CsCl-type cobalt monosilicide was studied in r2SCAN, where its magnetic moment equals 0.45 Bohr magnetons per atom.
Within PBE, NiZnNI (R3m) is found to have a density of states N(E) averaged over approximately E$_F$ ± 0.2 eV of 0.409 states/eV per atom, a Fermi velocity averaged over the Fermi surface of 2.763 10⁵ m/s, a spin polarisation of the electronic states near the Fermi level of -40.67 % and a maximum spin magnetic moment on a single atom of 1.135 μB.
Within PBE, TiCrMn (Amm2) is found to have a magnetic moment of 0.00 Bohr magnetons per atom.
Ti$_2$S$_3$Se (P3m1) was studied in PBE (remark: doubtful), where its density of states N(E) averaged over approximately E$_F$ ± 0.2 eV equals 0.202 states/eV per atom.
Within PET-OMat-S (machine-learned potential), NiCu$_4$Zn$_5$ (P4/mmm) is found to have a c$_{44}$ of 78.23 GPa.
Co$_2$NiSi$_6$ (Immm) (under 10 GPa pressure) was studied in LDA, where its density of states N(E) averaged over approximately E$_F$ ± 0.2 eV equals 0.205 states/eV per atom.
Within LDA, CoNiO$_2$ (P2/m) ((001)-plane biaxial strain: +2.4%) is found to have a cell length a of 3.072 Å, a b of 2.832 Å, a cell length c of 4.015 Å, a D$_{calc}$ of 7.114 g/cc, an average distance from each atom to its closest neighbor of 2.007 Å and a smallest first-neighbour distance of cobalt of 2.007 Å.
Within PBEsol, VMnAl2B2 (Amm2) is found to have an atomic volume of 10.3 Å3/atom.
PtCu$_5$ (Cmmm) (uniaxial strain ∥ [001]: -1%) was studied in r2SCAN, where its cell length a equals 3.704 Å, its b equals 10.85 Å, its cell length c equals 3.638 Å, its D$_{calc}$ equals 11.65 g/cc, its average distance from each atom to its closest neighbor equals 2.537 Å and its smallest first-neighbour distance of platinum equals 2.593 Å.
InGaAlSb$_3$ (P3m1) was studied in PBE, where its atomic volume equals 32.2 Å3/atom.
PtNiCu$_2$ (Pmm2) was studied in MACE-MPA-0 (machine-learned potential), where its softest optical mode frequency at q = 0 (negative if unstable) equals 96.44 cm^-1.
AlB$_5$N$_6$ (Amm2) (under 2 GPa pressure) was studied in r²SCAN+rVV10, where its computed lowest direct bandgap equals 3.293 eV.
Within LDA, B$_2$NAs (P$\bar{4}$m2) (remark: doubtful: the gap is so narrow that the bands may be crossed or inverted) is found to have a computed lowest direct bandgap of 0.037 eV.
Sr$_3$CoIrO$_6$ (R$\bar{3}$c) (+4.5% equibiaxial strain in (0001), other strain components zero) was studied in PBEsol, where its average distance from each atom to its closest neighbor equals 2.180 Å, its smallest first-neighbour distance of oxygen equals 2.039 Å and its longest O bond length in the first coordination shell equals 2.177 Å.
Within r2SCAN, lithium manganese(III) oxide (P$\bar{1}$) ((001)-plane biaxial strain: -4.5%) is found to have a magnetic moment of 0.00 Bohr magnetons per atom.
Al2AsP (P-4m2) was studied in LDA, where its atomic volume equals 21.1 Å3/atom.